Computed values

Crystal; Symmetry; Case; Functional; Remark; Result
Cd1 S1; No. 186; neutral cadmium vacancy (site 1 of 2), 32-atom supercell; PBEsol+D3(BJ); doubtful: the moment doesn't fit the electron count, so bands are partly filled on this k-mesh; "total magnetization of the cell 0.577 μ_B; highest spin magnetic moment among all atomic sites 0.105 μ_B"
Al3 Ru1; No. 136; silicon at the aluminum position (9-fold site), on 1 of 24 sublattice sites; DFT-HSE06; doubtful; "total magnetization of the cell 0.000 μ_B; highest spin magnetic moment among all atomic sites 0.000 μ_B"
Br2 Zn1; No. 137; bismuth at the zinc position, on 1 of 8 sublattice sites; r2SCAN+D4; -; "total magnetization of the cell 1 μ_B; highest spin magnetic moment among all atomic sites 0.430 μ_B"
Co4Ga3Al; P4/mmm; Cu substituting for Co (next to 4 Al and 4 Ga), 1 in 16; DFT-PBEsol; doubtful; total magnetization of the cell 1.566 μ_B
ScGe2TaO8; I-4; neutral Ta-on-Ge antisite (site 1 of 2), 24-atom cell; r2SCAN+D3(BJ)-ATM; -; "total magnetization of the cell 1 μ_B; highest spin magnetic moment among all atomic sites 0.434 μ_B"
β-Ga₂O₃; No. 12; nickel at the gallium position (6-fold site), 8.33% Ni-doped; DFT-r2SCAN; -; "total magnetization of the cell 1 μ_B; highest spin magnetic moment among all atomic sites 0.875 μ_B"
In1 N4 Sc1 Y2; No. 12; neutral scandium vacancy (site 1 of 2), 32-atom supercell; r2SCAN+D3(BJ); -; "total magnetization of the cell 3 μ_B; highest spin magnetic moment among all atomic sites 0.458 μ_B"
K2 Li2 O4 Pb1; No. 12; neutral lithium vacancy, 27-atom supercell; DFT-PBEsol; -; "total magnetization of the cell 1 μ_B; highest spin magnetic moment among all atomic sites 0.186 μ_B"
Ge1 Hf2 O8 Ti1; No. 3; neutral hafnium vacancy (site 2 of 2), 36-atom supercell; DFT-PBEsol; doubtful: two programs disagree under PBEsol; total magnetization of the cell 2 μ_B
scheelite-type CaMoO4; I41/a; K substituting for Ca, 1 in 4; DFT-r2SCAN; -; "total magnetization of the cell 1 μ_B; highest spin magnetic moment among all atomic sites 0.132 μ_B"
double perovskite Sr₂AlNbO₆; -; yttrium at the niobium position, on 1 of 4 sublattice sites; r2SCAN+D3(BJ)-ATM; doubtful: the moment doesn't fit the electron count, so bands are partly filled on this k-mesh; "total magnetization of the cell 1.342 μ_B; highest spin magnetic moment among all atomic sites 0.109 μ_B"
F1 Se2; No. 1; chlorine at the selenium position (site 4 of 4), 12.5% Cl-doped; DFT (LDA); doubtful; "total magnetization of the cell 0.237 μ_B; highest spin magnetic moment among all atomic sites 0.060 μ_B"
B3 Ca4 Li1 N6; No. 229; neutral boron vacancy, 28-atom supercell; TASK; -; "total magnetization of the cell 1 μ_B; highest spin magnetic moment among all atomic sites 0.336 μ_B"
Mg2SeTe; R3m; Bi substituting for Se, 1 in 16; DFT-r2SCAN; -; "total magnetization of the cell 1 μ_B; highest spin magnetic moment among all atomic sites 0.332 μ_B"
double perovskite Sr₂AlTaO₆; No. 225; vanadium at the aluminum position, on 1 of 4 sublattice sites; TM; -; "total magnetization of the cell 1.999 μ_B; highest spin magnetic moment among all atomic sites 1.602 μ_B"
TlMnSbI6; P312; neutral Li interstitial, 27-atom cell; optB88-vdW; -; "total magnetization of the cell 14 μ_B; highest spin magnetic moment among all atomic sites 4.510 μ_B"